* Cu$_2$InMoO$_4$ (No. 166), temperature: 300: Boltzmann equation in PET-OMat, on a structure that the potential relaxed and DFT didn't mean lattice thermal conductivity at 300 K by the Boltzmann equation in a learned potential 20.54 W/(m K), lattice thermal conductivity in its best direction at 300 K by the Boltzmann equation in a learned potential 26.08 W/(m K), lattice thermal conductivity in its worst direction at 300 K by the Boltzmann equation in a learned potential 17.77 W/(m K), ratio of the best direction's lattice thermal conductivity to the worst's at 300 K by the Boltzmann equation in a learned potential 1.47, mean lattice thermal conductivity with one isotope of each element at 300 K by the Boltzmann equation in a learned potential 21.35 W/(m K), mean width of the phonons, as a share of their frequency, at 300 K by the Boltzmann equation in a learned potential 0.99 %
* BaSrErSbO$_6$ (No. 8): r2SCAN+rVV10 (remark: 4f moments left out) net moment 0.00 μB/atom
* NaAlO$_2$ (No. 14): DFT (PBEsol) net moment 0.00 μB/atom
* Ti4SnTe (I4mm): r2SCAN+rVV10 (remark: the magnetic order is undecided) net moment 0.25 μB/atom
* pyrochlore Bi$_2$Ir$_2$O$_7$(1 0 0): DFT (r2SCAN) surface energy 1.31 J/m2
* NaBaP (P-62m): r2SCAN+rVV10 density 3.77 g/cm³, energy above competing phases -75 meV/atom, cohesive energy 3.29 eV/atom
* Li$_6$PdSc$_2$O$_7$ (No. 2): r2SCAN+rVV10 density 3.49 g/cm³, energy above competing phases 27 meV/atom, cohesive energy 5.12 eV/atom
* CaCu5-type YCu$_5$, spin-orbit: if heavy: DFT (r2SCAN) resistivity at 300 K of a square wire 8 nm wide in r2SCAN, with any correction for spin-orbit coupling 10.6 μΩ cm